First-principles data

| Crystal | Symmetry | Method | Net moment [μB per atom] |
|---|---|---|---|
| NaLiTi3(CN2)3N2 | Cm | r²SCAN | 0.12 |
| monoclinic Si1 Ta4 | No. 12 | r²SCAN | 0.00 |
| orthorhombic Hf2 Ni1 O6 Sr1 | No. 63 | r2SCAN+U | 0.00 |
| orthorhombic Ga2 Sb2 Zr5 | No. 64 | r²SCAN | 0.00 |
| Cs2HgPb | Cmcm | HSEsol | 0.00 |
| Fe3Pd2Pt | Cmmm | r²SCAN | 1.77 |
| zinc silicate-III | No. 62 | GGA-PBEsol | 0.00 |
| orthorhombic Ca5 Ge1 P2 | No. 57 | r²SCAN | 0.00 |